Task: estimate the r2SCAN result for the (101) surface of L10 NiPt [P4/mmm].
Answer: E_ads of CO (r2SCAN) -1.649 eV

Q: What does r2SCAN give for Rh3Si7 [Im-3m] (remark: −1.67 eV on another face)?
A: The E_ads of CO (r2SCAN) is -1.20 eV.

Q: What does r2SCAN give for the ZnNiSb(111) surface [No. 216]?
A: The E_ads of CO (r2SCAN) is -1.72 eV.

Q: What does r2SCAN give for Rh₂B [No. 62]?
A: The E_ads of CO (r2SCAN) is -2.265 eV.

Task: estimate the r2SCAN result for the (110) surface of Ru2CrSi [Fm-3m].
Answer: E_ads of CO (r2SCAN) -2.158 eV

Q: What does r2SCAN give for the Pt₂Sr₃(11-20) surface [No. 148] (slab: large)?
A: The E_ads of CO (r2SCAN) is -1.727 eV.

Q: What does r2SCAN give for the MnTiAs(11-21) surface [No. 189]?
A: The E_ads of CO (r2SCAN) is -2.07 eV, the DFT-r2SCAN adsorption energy of atomic carbon is 1.70 eV and the E_ads(C) − E_ads(CO) (r²SCAN) is 3.77 eV.

Task: estimate the r2SCAN result for the Ti₂NiO₅(110) surface [No. 63].
Answer: E_ads of CO (r2SCAN) -0.643 eV

Task: estimate the r2SCAN result for the Pd₇Fe(114) surface [No. 139].
Answer: E_ads of CO (r2SCAN) -2.049 eV

Task: estimate the r2SCAN result for the Pd₃K₃P₂(0001) surface [No. 166] (slab: large).
Answer: E_ads of CO (r2SCAN) -1.167 eV

Task: estimate the r2SCAN result for the (130) surface of Nb3GeC [Cmcm].
Answer: E_ads of CO (r2SCAN) -1.873 eV